Calculated properties

* gas-phase reaction In(tBu)3 → InH(tBu)2 + Me2C=CH2: r²SCAN-D4//PBE0-D3(BJ) (remark: not checked against measurements) molar enthalpy of reaction, Δ_rH_m, at 298 K 70.1 kJ/mol
* unsupported 6-cation-layer HfO₂ (010) slab cleaved from the monoclinic P21/c phase, HF uptake: 2 per 26 Å² per face: PBEsol on r²SCAN+rVV10 geometries (remark: not checked against measurements) E_surf (mean of both faces, relative to the crystal and free HF at 0 K) -0.88 J/m^2, formation energy relative to monoclinic P21/c bulk and gas-phase HF at 0 K -240.7 meV per cation, mean HF uptake energy per molecule, relative to the adsorbate-free film (negative if downhill) -1.937 eV